DFT results

GGA-PBEsol gives GaRbO2 (Fd-3m) (biaxially strained by -2% in the (001) plane) (remark: doubtful) a strain perpendicular to the (001) plane of 3.375 %.

GGA-PBEsol gives Y3Si6N11 (P4bm) (+1% biaxial strain in the (001) plane) a strain perpendicular to the (001) plane of -0.361 %.